Simulation summary

With r2SCAN+U, we obtain for a disordered solid solution of Sr2V0.5Ti0.5O4 (space group I4/mmm) a mean nearest neighbour distances (V–O) of 1.94 Å and a mean nearest neighbour distances (Ti–O) of 1.96 Å.
With HSE06, we obtain for the (10-10) facet of Ba3Nb6Si4O26 (space group P-62m) (outermost layer 2 O, subsurface Ba, from the bulk band edges) an electron affinity of 4.59 eV.
With r2SCAN+rVV10, we obtain for the (101) surface of MgCdGe2As4 (space group I-4) (ending in half a plane of As over Cd, from the bulk band edges) an electron affinity of 4.01 eV.
With r²SCAN, we obtain for a P–Hf defect pair (P_Ge–Hf_Ge) in α-quartz GeO2 (space group P3_121) (remark: the host may rearrange around Hf_Ge–P_Ge(-1); the host may rearrange around P_Ge(-1)) a binding energy (positive if they attract) (Hf_Ge(0) + P_Ge(-1) → Hf_Ge–P_Ge(-1)) of 0.77 eV.
With r²SCAN, we obtain for the (1 0 0) facet of TaNb4Se2S2 (space group C2/m) (outermost layer S, subsurface Nb) a work function of 3.91 eV.
With r²SCAN, we obtain for the (1 0 -2) facet of SrSnSiO5 (space group C2/c) (outermost layer 2 O, subsurface SrSnSiO) an outer atoms move out from slab middle (O) of 0.14 Å.
With r²SCAN, we obtain for dilute Ba at the Co position (Ba_Co) in Co2B (space group I4/mcm) a heat of solution at saturation of 9.17 eV and a change of volume of 18.2 Å³ per solute atom.
With r2SCAN with HSE06 band edges, we obtain for K at the Ba position (K_Ba) in double perovskite Ba2InNbO6 a unpaired electrons (charge +1) of 0.00, a unpaired electrons (charge 0) of 1 and a unpaired electrons (charge -1) of 0.00.
With r²SCAN, we obtain for S interstitial migration in ordered zinc-blende InGaAs2 (net charge 0) a migration barrier (within the (0 0 1) plane) of 0.88 eV.
Calculations on Zn vacancy in chalcopyrite ZnGeAs2 (space group I-42d) with r2SCAN with HSE06 band edges yield a transition level above valence band (0/-1) of 0.01 eV, a transition level below conduction band (0/-1) of 1.02 eV, a transition level above valence band (-1/-2) of 0.06 eV and a transition level below conduction band (-1/-2) of 0.98 eV.
With r2SCAN+rVV10 with HSE06 band edges, we obtain for the Si vacancy (V_Si) in CsSmSiS4 (space group P2_12_12_1) (remark: 4f levels left out) a transition level above valence band (+2/0) of 1.16 eV, a transition level below conduction band (+2/0) of 2.66 eV, a transition level above valence band (0/-2) of 2.24 eV, a transition level below conduction band (0/-2) of 1.58 eV, a transition level above valence band (-2/-4) of 3.30 eV and a transition level below conduction band (-2/-4) of 0.52 eV.
With HSE06, we obtain for the (2 0 -1) facet of Cu3In2GaSe6 (space group C2) (outermost layer Se, subsurface Cu3In3Se4, from the bulk band edges) an ionization potential of 5.59 eV.